First-principles data

InAl3P3Sb in R3m, Mg substituting for Al (next to 4 P), 1 in 12
functional: SevenNet-l3i5 (machine-learned potential)
substitutional energy: 0.09 eV

tetragonal Cs2PtF4Cl2 in I4/mmm, Rb_Cs center, 1 in every 8 substituted
functional: HSE03
computed largest eigenvalue gap in the neighborhood of the Fermi level: 3.237 eV
computed occupied-unoccupied gap: 3.237 eV